ZnGa5Al6 [C2/m]
functional: r2SCAN meta-GGA
C11: 93.3 GPa
C12: 60.0 GPa
C13: 67.7 GPa
C22: 95.4 GPa
C23: 73.3 GPa
C33: 94.6 GPa

Mg3Pd2Ga7 [R-3m]
functional: r2SCAN meta-GGA
cell volume per atom: 17 Å³/atom

Zn5Ir6Ti [#65]
functional: r2SCAN meta-GGA
reflectance dip wavelength: 650 nm
minimum reflectance of the dip: 45 %

SrMnO3 (strontium manganite) [#221]
functional: r²SCAN+U
net spin moment: 0.0 μB/atom